Simulation summary

1. [Ba(C2H6O7P2)(H2O)6] in water, distorted capped square antiprismatic, singlet, ligand bound by 1 alcohol OH and 2 phosphoryl O, protonated at coordinated alcohol O and phosphoryl O ×2; ligand, in any protonation state: 1-hydroxyethane-1,1-diphosphonate: ωB97M-V/SMD//B3LYP-D4 with no outer waters lowest Wiberg bond order from Ba to the ligand's phosphoryl O 0.04, highest Wiberg bond order from Ba to the ligand's phosphoryl O 0.05, Wiberg bond order from Ba to the ligand's alcohol OH 0.03, lowest Wiberg bond order from Ba to water 0.03, highest Wiberg bond order from Ba to water 0.04